Simulation summary

monoclinic Ga2O3, nearest-neighbor Be_Ga–Sn_Ga pair, charge +1, spin 1/2, on the Ga site with 4 O at a mean 1.84 Å and the Ga site with 6 O at a mean 2.00 Å, about Cs symmetry, nucleus: Ga with 4 O at 1.83 to 1.88 Å, 4.39 Å from the atom with the most spin | HSE06 hybrid DFT | ⁶⁹Ga quadrupole coupling constant: 17.9 MHz | η_EFG: 0.45 | spin-up minus spin-down electron count in the atom's Voronoi cell: 0.000 electrons
wurtzite GaN, nearest-neighbor Mn_Ga–V_Ga pair, charge -3, spin 2, about Cs symmetry, nucleus: Ga with 4 N at 1.93 to 1.96 Å, 3.27 Å from the atom with the most spin, mean of 2 alike | DD-PBE0 on HSE06 geometries (remark: may be spin-contaminated) | ⁶⁹Ga quadrupole coupling constant: -7.47 MHz | spin-up minus spin-down electron count in the atom's Voronoi cell: 0.006 electrons
monoclinic ZrO2, Ga_Zr, charge 0, spin 1/2, about C1 symmetry, nucleus: Ga with 6 O at 1.91 to 2.16 Å, part of the defect, 2.16 Å from the atom with the most spin | r2SCAN on HSE06 geometries (remark: a lower, rearranged state exists) | ⁶⁹Ga quadrupole coupling constant: 22.5 MHz | spin-up minus spin-down electron count in the atom's Voronoi cell: -0.007 electrons